DFT results

crystal	space group	system	functional	energy quantum of the softest of the three localised iodine vibrations with the host held fixed [meV]	ħω_2 of I in the frozen host (ω1 ≤ ω2 ≤ ω3) [meV]	highest of the three localised-mode energies of iodine (frozen host) [meV]
cubic Rh	Fm-3m	I interstitial (I_i), another low site, I takes a site of Rh and pushes that atom out, I next to 9 Rh, host Rh displaced off the lattice sites, 0.56 Å from the nearest ideal Rh site	r2SCAN	20	20	30
cubic Al3Sc	Pm-3m	I bound to the Al vacancy, I next to 4 Sc and 8 Al	r2SCAN	9	15	15